Simulation summary

- initially bare α-quartz SiO2(0001), closed by siloxane bridges, then modified (added HF: 3.5 per nm²), recoil ejection of SiF(OH) from the surface, kick along the outward normal to the group SiF(OH) as a whole, which has 2 Si-O bonds to the surface and whose Si lies 2.08 Å below the highest atom, 1.44 nm² cell at 0 K: r2SCAN molecular dynamics (remark: not checked against measurements) residual outward E_trans of escaped SiFO(OH) (est., E_recoil = 19.79 eV) 0.08 eV